First-principles data

DFT (r2SCAN) predicts that tetragonal GaZnCo$_2$ (No. 123) has a Co 3d PDOS per atom integrated over occupied states of 8.0, an occupied Co 3d band centre relative to E$_F$ of -1.66 eV, a Zn 3d PDOS per atom integrated over occupied states of 9.9, an occupied Zn 3d band centre relative to E$_F$ of -7.17 eV, a Ga 4s PDOS per atom integrated over occupied states of 1.2 and an occupied Ga 4s band centre relative to E$_F$ of -7.45 eV.
DFT (r2SCAN) gives Y7Fe2Te2 (Imm2) a Te 5p PDOS per atom integrated over occupied states of 4.5 and an occupied Te 5p band centre relative to E$_F$ of -4.04 eV.
DFT (r2SCAN) predicts that Pd8As2Se (C2/m) has a Pd 4d PDOS per atom integrated over occupied states of 9.2, an occupied Pd 4d band centre relative to E$_F$ of -2.95 eV, an As 4s PDOS per atom integrated over occupied states of 1.6, an occupied As 4s band centre relative to E$_F$ of -12.36 eV, an As 4p PDOS per atom integrated over occupied states of 3.4 and an occupied As 4p band centre relative to E$_F$ of -5.22 eV.
DFT (r2SCAN) gives orthorhombic Sr(BH$_4$)$_2$ (strontium borohydride) (No. 60) a B 2p PDOS per atom integrated over occupied states of 2.9, a VBM-referenced center of mass of the occupied B 2p partial DOS of -1.02 eV, a H 1s PDOS per atom integrated over occupied states of 1.0 and a VBM-referenced center of mass of the occupied H 1s partial DOS of -2.18 eV.
DFT (r2SCAN) gives inverse Heusler Mn2RhGa (F-43m) a Mn 3d PDOS per atom integrated over occupied states of 5.6, an occupied Mn 3d band centre relative to E$_F$ of -3.26 eV, a Rh 4d PDOS per atom integrated over occupied states of 8.5, an occupied Rh 4d band centre relative to E$_F$ of -2.88 eV, a Ga 4s PDOS per atom integrated over occupied states of 1.3 and an occupied Ga 4s band centre relative to E$_F$ of -7.46 eV.
DFT (r2SCAN) predicts that tetragonal Ga$_5$Co$_4$Ti (No. 123) has a Ga 4p PDOS per atom integrated over occupied states of 2.4 and an occupied Ga 4p band centre relative to E$_F$ of -4.33 eV.
DFT (r2SCAN) predicts that La2Pd4ZnAl3 (P-4m2) has a La 5d PDOS per atom integrated over occupied states of 2.1, an occupied La 5d band centre relative to E$_F$ of -2.36 eV, a La 4f PDOS per atom integrated over occupied states of 0.2, an occupied La 4f band centre relative to E$_F$ of -1.92 eV, a Pd 4d PDOS per atom integrated over occupied states of 9.3 and an occupied Pd 4d band centre relative to E$_F$ of -3.56 eV.
DFT (r2SCAN) gives rhombohedral Hg$_3$Li$_8$ (No. 166) a Hg 5d PDOS per atom integrated over occupied states of 10 and an occupied Hg 5d band centre relative to E$_F$ of -7.52 eV.
r2SCAN+rVV10 gives orthorhombic UBiLiS$_4$ (No. 74) a S 3p PDOS per atom integrated over occupied states of 4.6 and a VBM-referenced center of mass of the occupied S 3p partial DOS of -3.00 eV.
DFT (r2SCAN) gives LaTiIr (P4/nmm) an Ir 5d PDOS per atom integrated over occupied states of 8.0 and an occupied Ir 5d band centre relative to E$_F$ of -3.04 eV.
DFT (r2SCAN) gives La6CN2F3 (C2/m) a N 2p PDOS per atom integrated over occupied states of 3.8, an occupied N 2p band centre relative to E$_F$ of -3.40 eV, a F 2p PDOS per atom integrated over occupied states of 5.5 and an occupied F 2p band centre relative to E$_F$ of -8.12 eV.
r2SCAN+rVV10 gives rhombohedral antimony triiodide (No. 148) a Sb 5s PDOS per atom integrated over occupied states of 2.0, a VBM-referenced center of mass of the occupied Sb 5s partial DOS of -8.10 eV, a Sb 5p PDOS per atom integrated over occupied states of 2.4, an I 5p PDOS per atom integrated over occupied states of 5.2 and a VBM-referenced center of mass of the occupied I 5p partial DOS of -1.75 eV.
r2SCAN+rVV10 gives In2SeS2 (I41md) an In 5s PDOS per atom integrated over occupied states of 1.0, a VBM-referenced center of mass of the occupied In 5s partial DOS of -5.66 eV, an In 5p PDOS per atom integrated over occupied states of 1.5, a Se 4p PDOS per atom integrated over occupied states of 4.5, a VBM-referenced center of mass of the occupied Se 4p partial DOS of -1.26 eV and a S 3p PDOS per atom integrated over occupied states of 4.6.
DFT (r2SCAN) predicts that Sc4Ni2RhIn (R-3m) has an In 5s PDOS per atom integrated over occupied states of 1.3, an occupied In 5s band centre relative to E$_F$ of -6.20 eV, an In 5p PDOS per atom integrated over occupied states of 2.9 and an occupied In 5p band centre relative to E$_F$ of -2.36 eV.
DFT (r2SCAN) predicts that tetragonal PtIr$_3$Y$_2$Ge$_4$ (No. 115) has a Ge 4s PDOS per atom integrated over occupied states of 1.3, an occupied Ge 4s band centre relative to E$_F$ of -9.75 eV, a Ge 4p PDOS per atom integrated over occupied states of 2.8 and an occupied Ge 4p band centre relative to E$_F$ of -4.26 eV.
r2SCAN+rVV10 gives monoclinic C$_6$H$_{13}$Cl$_2$NO$_5$ (No. 4) a C 2p PDOS per atom integrated over occupied states of 2.6, a VBM-referenced center of mass of the occupied C 2p partial DOS of -5.09 eV, a H 1s PDOS per atom integrated over occupied states of 0.6, a VBM-referenced center of mass of the occupied H 1s partial DOS of -5.73 eV, an O 2p PDOS per atom integrated over occupied states of 4.8 and a VBM-referenced center of mass of the occupied O 2p partial DOS of -3.00 eV.
DFT (r2SCAN) gives orthorhombic Sn$_6$Mn$_6$Pr (No. 71) a Sn 5p PDOS per atom integrated over occupied states of 3.0 and an occupied Sn 5p band centre relative to E$_F$ of -3.17 eV.
DFT (r2SCAN) predicts that orthorhombic RuCo$_3$V$_2$ (No. 65) has a V 3d PDOS per atom integrated over occupied states of 4.0, an occupied V 3d band centre relative to E$_F$ of -2.23 eV, a Co 3d PDOS per atom integrated over occupied states of 7.7, an occupied Co 3d band centre relative to E$_F$ of -2.61 eV, a Ru 4d PDOS per atom integrated over occupied states of 7.4 and an occupied Ru 4d band centre relative to E$_F$ of -3.35 eV.
DFT (r2SCAN) gives monoclinic Pd$_4$La$_3$Ca$_2$ (No. 14) a La 5d PDOS per atom integrated over occupied states of 2.3, an occupied La 5d band centre relative to E$_F$ of -2.11 eV, a La 4f PDOS per atom integrated over occupied states of 0.2, an occupied La 4f band centre relative to E$_F$ of -2.37 eV, a Pd 4d PDOS per atom integrated over occupied states of 9.3 and an occupied Pd 4d band centre relative to E$_F$ of -3.28 eV.
r2SCAN+rVV10 predicts that monoclinic Na$_6$Ge$_2$Se$_7$ (No. 15) has a Ge 4s PDOS per atom integrated over occupied states of 1.3, a VBM-referenced center of mass of the occupied Ge 4s partial DOS of -9.10 eV, a Ge 4p PDOS per atom integrated over occupied states of 2.3, a Se 4p PDOS per atom integrated over occupied states of 4.8 and a VBM-referenced center of mass of the occupied Se 4p partial DOS of -1.45 eV.
DFT (r2SCAN) predicts that hexagonal Al$_3$CrY$_3$Ge$_2$ (No. 189) has a Ge 4s PDOS per atom integrated over occupied states of 1.3, an occupied Ge 4s band centre relative to E$_F$ of -9.08 eV, a Ge 4p PDOS per atom integrated over occupied states of 3.1 and an occupied Ge 4p band centre relative to E$_F$ of -2.94 eV.
DFT (r2SCAN) gives orthorhombic Pd$_2$MnTe$_2$ (No. 72) a Te 5p PDOS per atom integrated over occupied states of 4.3 and an occupied Te 5p band centre relative to E$_F$ of -3.81 eV.
DFT (r2SCAN) gives triclinic Bi$_4$MgP$_8$O$_{28}$ (No. 1) a Bi 6s PDOS per atom integrated over occupied states of 1.7, an occupied Bi 6s band centre relative to E$_F$ of -8.08 eV, a Bi 6p PDOS per atom integrated over occupied states of 1.2, an occupied Bi 6p band centre relative to E$_F$ of -5.10 eV, a P 3p PDOS per atom integrated over occupied states of 1.1 and an occupied P 3p band centre relative to E$_F$ of -5.70 eV.
r2SCAN+rVV10 predicts that monoclinic GaY$_3$S (No. 11) has a S 3p PDOS per atom integrated over occupied states of 4.6 and an occupied S 3p band centre relative to E$_F$ of -5.17 eV.
DFT (r2SCAN) predicts that orthorhombic Ca(N$_3$)$_2$ (calcium azide) (No. 70) has a N 2p PDOS per atom integrated over occupied states of 3.3 and a VBM-referenced center of mass of the occupied N 2p partial DOS of -4.36 eV.
DFT (r2SCAN) predicts that monoclinic lithium indium phosphate has an O 2p PDOS per atom integrated over occupied states of 5.0 and a VBM-referenced center of mass of the occupied O 2p partial DOS of -2.57 eV.
DFT (r2SCAN) predicts that triclinic Ru$_4$Fe$_2$La$_3$ (No. 2) has a Ru 4d PDOS per atom integrated over occupied states of 7.3 and an occupied Ru 4d band centre relative to E$_F$ of -1.96 eV.
DFT (r2SCAN) predicts that tetragonal SnIn$_2$AgBa (No. 107) has an In 5p PDOS per atom integrated over occupied states of 2.2, an occupied In 5p band centre relative to E$_F$ of -2.97 eV, a Sn 5s PDOS per atom integrated over occupied states of 1.5, an occupied Sn 5s band centre relative to E$_F$ of -7.33 eV, a Sn 5p PDOS per atom integrated over occupied states of 3.2 and an occupied Sn 5p band centre relative to E$_F$ of -2.44 eV.
DFT (r2SCAN) predicts that GdTiGe (I4/mmm) has a Ge 4s PDOS per atom integrated over occupied states of 1.4, an occupied Ge 4s band centre relative to E$_F$ of -8.48 eV, a Ge 4p PDOS per atom integrated over occupied states of 3.2 and an occupied Ge 4p band centre relative to E$_F$ of -2.24 eV.
r2SCAN+rVV10 gives tetragonal Sr$_5$Ba$_2$Sb$_3$O$_2$ (No. 139) an O 2p PDOS per atom integrated over occupied states of 5.4 and an occupied O 2p band centre relative to E$_F$ of -4.91 eV.
DFT (r2SCAN) gives tetragonal TaAg$_2$LaBa$_2$O$_8$ (No. 123) an Ag 4d PDOS per atom integrated over occupied states of 9.3, an occupied Ag 4d band centre relative to E$_F$ of -4.31 eV, a Ba 5p PDOS per atom integrated over occupied states of 5.9, an occupied Ba 5p band centre relative to E$_F$ of -12.56 eV, a La 5d PDOS per atom integrated over occupied states of 1.2 and an occupied La 5d band centre relative to E$_F$ of -3.94 eV.
DFT (r2SCAN) gives rhombohedral MoW$_7$ (No. 166) a W 5d PDOS per atom integrated over occupied states of 4.9, an occupied W 5d band centre relative to E$_F$ of -3.25 eV, a Mo 4d PDOS per atom integrated over occupied states of 5.2 and an occupied Mo 4d band centre relative to E$_F$ of -3.16 eV.